Task: estimate the r2SCAN+rVV10 result for NbMoTe4 [C2/m].
Answer: mean Bader basin volume (Nb) 15.3 Å³, mean Bader basin volume (Mo) 16.4 Å³ and mean Bader basin volume (Te) 32.6 Å³

Q: What does DFT-r2SCAN give for ScZr2Sb2 [P4/mbm]?
A: The mean Bader basin volume (Sc) is 14.4 Å³, the mean Bader basin volume (Zr) is 18.6 Å³ and the mean Bader basin volume (Sb) is 31.8 Å³.

Q: What does DFT-r2SCAN give for YMnRhGe2 [I-4m2]?
A: The mean Bader basin volume (Y) is 15.6 Å³, the mean Bader basin volume (Mn) is 12.6 Å³, the mean Bader basin volume (Rh) is 20.2 Å³ and the mean Bader basin volume (Ge) is 19.6 Å³.

Q: What does r2SCAN+rVV10 give for C10H12Cl2N4O2Zn [P-1]?
A: The mean Bader basin volume (Zn) is 11.6 Å³, the mean Bader basin volume (C) is 9.4 Å³, the mean Bader basin volume (O) is 15.1 Å³, the mean Bader basin volume (N) is 15.1 Å³, the mean Bader basin volume (H) is 5.2 Å³ and the mean Bader basin volume (Cl) is 31.8 Å³.

Task: estimate the DFT-r2SCAN result for Nb8W2Mo [C2/m].
Answer: mean Bader basin volume (Nb) 16.3 Å³, mean Bader basin volume (W) 20.4 Å³ and mean Bader basin volume (Mo) 19.1 Å³

Q: What does r2SCAN+rVV10 give for C7H7NO2S [P21/c]?
A: The mean Bader basin volume (C) is 10.5 Å³, the mean Bader basin volume (H) is 5.9 Å³, the mean Bader basin volume (O) is 16.2 Å³, the mean Bader basin volume (N) is 7.0 Å³ and the mean Bader basin volume (S) is 24.0 Å³.

Task: estimate the r2SCAN+rVV10 result for BaSrRhCu [R3m].
Answer: mean Bader basin volume (Ba) 40.0 Å³, mean Bader basin volume (Sr) 38.8 Å³, mean Bader basin volume (Rh) 29.9 Å³ and mean Bader basin volume (Cu) 20.8 Å³

Task: estimate the r2SCAN+rVV10 result for AgPtTe4 [P2/m].
Answer: mean Bader basin volume (Ag) 20.1 Å³, mean Bader basin volume (Pt) 20.9 Å³ and mean Bader basin volume (Te) 28.6 Å³